Calculated properties

Crystal & Theory & Tuned share of exact exchange at short range [%] & Spread of the Wannier function that it's tuned on [Å²] \\
\hline
pyroxene CaZnGe2O6 & an optimally tuned hybrid (PBE-based) & 29.5 & 1.02 \\